Simulation summary

formula  space group  case  functional  remark  result
the gas-phase dissociation FeH2⁻ → FeH⁻ + H  -  -  ωB97M-V//ωB97X-D3(BJ)  not checked against measurements  dissociation energy at 0 K 3.11 eV
TiAlN2  I41/amd  Pt on Al's site, an ordered alloy  optB86b-vdW on r2SCAN geometries  not checked against measurements  Pt impurity formation energy, referenced to bulk Pt and bulk Al 5.82 eV
diamond cubic Si  Fd-3m  Au on Si's site next to interstitial F, charge -1, spin 1/2, about Cs symmetry, nucleus: Au with 3 Si at 2.34 to 2.43 Å and 1 F at 2.47 Å, part of the defect, 2.43 Å from the atom with the most spin  r2SCAN on HSE06 geometries  sensitive to the k-mesh  site spin magnetisation (Voronoi-cell integration) 0.153 electrons
gas-phase oxidative addition RhCp + NH3 → RhH(NH2)Cp  -  -  PBE0-D3(BJ)//ωB97X-D3(BJ)  the same calculation in ωB97M-V missed its lab check on activation energies  Δ‡H at 298 K (singlet PES, referenced to separated reactants) 17.7 kJ/mol
F-terminated m-HfO2(-111) (18.3 F nm⁻²)  -  Cl atom (bonded to Si, and to Hf of the surface) of intact adsorbed SiMe3Cl, θ = 0.76 nm⁻²  r2SCAN ΔSCF on r2SCAN+rVV10 geometries  its lab check passed, but had no case like this; the surface is metastable, as it has a lower form; a bond of the surface opens  Cl 2p3/2 XPS peak position on a binding-energy scale zeroed at the adsorbate-free surface's vacuum level and calibrated with one measured line 206.80 eV
Ta  Im-3m  randomly placed interstitial C atoms, 3.0 per 100 lattice sites  PBEsol  -  N(EF) 1.1 states/(eV atom)
Si-doped Pbcn HfO2 (6.25 cat.% Si)  -  εxx = εyy = +1% referred to the polar phase's (111) plane, this phase's own lowest-energy orientation, one SQS realization, Hf30Si2O64  r2SCAN+rVV10  -  V per cation 34.62 Å3; (σxx + σyy)/2 with z along the plane normal, tensile positive 0.6 GPa
*CH2C(CH)C(CH2)O → *CH2C(C)C(CH2)O + *H over Ru(10-11)  -  -  harmonic transition-state theory on optB88-vdW//rev-vdW-DF2  the same calculation in rev-vdW-DF2 missed its lab check on barriers  log₁₀ of the forward rate constant kf (s⁻¹) at 200 °C 8.4; log₁₀ of the forward rate constant kf (s⁻¹) at 300 °C 9.3; log₁₀ of the forward rate constant kf (s⁻¹) at 400 °C 10.0; log10(k_rev/s⁻¹) at 300 °C, per site at unit coverages 4.9
In-Ga-Zn oxide (amorphous, 1:3:6 metal atomic ratio)  -  O atom (bonded to 1 Ga and 2 Zn; 2.60 Å from the defect) at interstitial H (charge -1; as H on metal; nearest metals Ga at 1.6 Å, Zn at 1.9 Å, Zn at 2.6 Å, Ga at 2.7 Å and Ga at 3.1 Å)  HSE06 on r2SCAN geometries  such values missed their lab check; a learned potential made the glass; usually not the lowest form at this charge  nuclear quadrupole coupling constant C_Q of ¹⁷O 3.24 MHz
P-3m1 Pt2Al3(01-12) with one adsorbed O atom per cell  -  surface area per cell: 151 Å²  PBEsol with spin–orbit coupling + Boltzmann transport  the same calculation in r2SCAN missed its lab check on pure metals  diffuse scattering fraction 1 - p (0 for specular scattering) 0.632; surface-scattering contribution to the resistivity–thickness product per surface, thick-film limit, averaged over current directions 18.86 μΩ cm nm; Δρ·d per surface, thick-film limit, I ∥ [2-1-10] 7.71 μΩ cm nm; Δρ·d per surface, thick-film limit, I ∥ [01-1-1] 30.26 μΩ cm nm; per-defect diffuse scattering cross section 13.3 Å²; Δ(ρt) relative to the clean surface, per defect per nm² 3.97 μΩ cm nm
bare Rh(111)  -  C atom (bonded to H and 2 C, and to 3 Rh of the surface) of intact adsorbed MgCp2, coverage 1.01 per nm²  r2SCAN ΔSCF on r2SCAN+rVV10 geometries  not checked against measurements; partly dissociated, with a bond stretched by over 18%; at best metastable, as a reacted form is lower  core-level C 1s binding-energy shift (relative to C bonded to H, 2 C and Mg in gaseous MgCp2, after adding the adsorbate-free surface's work function) -0.39 eV; initial-state part of the C 1s shift (relative to C bonded to H, 2 C and Mg in gaseous MgCp2, after adding the adsorbate-free surface's work function) 2.57 eV; final-state (screening) part of the C 1s shift (relative to C bonded to H, 2 C and Mg in gaseous MgCp2, after adding the adsorbate-free surface's work function) -2.96 eV
In-Ga-Zn oxide (amorphous, 3:2:1 metal atomic ratio)  -  O atom (bonded to 1 In and 2 Ga; 3.61 Å from the defect) at interstitial H (charge +1; as a hydroxyl; nearest metals Zn at 2.4 Å, Ga at 2.5 Å, In at 2.6 Å, In at 2.9 Å and Ga at 3.0 Å)  LAK on r2SCAN geometries  such values missed their lab check; a learned potential made the glass  nuclear quadrupole coupling constant C_Q of ¹⁷O 3.36 MHz
RuO4 + bare rutile SnO2(110) system  -  0.78 intact molecules per nm²  r2SCAN+rVV10  -  total Bader charge summed over the adsorbate atoms, net of nuclear charge -0.16 e; E_vac(after adsorption) − E_vac(before adsorption) -0.56 eV
HfO2 + 6.25 at.% Ti (cation basis), orthorhombic Pbca, antipolar  -  εxx = εyy = +2% referred to the polar phase's (111) plane, this phase's own lowest-energy orientation, one SQS realization, Hf30Ti2O64  PBEsol  not checked against measurements  total energy difference with respect to the Pca2_1 ferroelectric film 2.0 meV per formula unit
Ta2C  P-3m1  W diffusing by the vacancy mechanism, substitutional on the Ta site, paired with V_Ta  HSE06 on r2SCAN geometries  not checked against measurements; a hybrid on so coarse a k-mesh is unreliable in a metal; activation energies built on it missed their lab check  migration barrier within the (001) plane 4.20 eV; highest saddle-point energy for solute jumps, relative to the most stable solute–vacancy pair 4.20 eV
α-Al2O3  -  H–Ge complex (H_i–Ge_Al), charge 0, C3 symmetry, atom: the defect's H, with 1 Ge as neighbours  r2SCAN  -  highest local vibrational mode (LVM) frequency with only this atom allowed to move 2337 cm-1; middle principal Einstein frequency of the atom with the rest of the lattice held fixed 1221 cm-1; Einstein wavenumber along the softest principal axis (all other atoms fixed) 1220 cm-1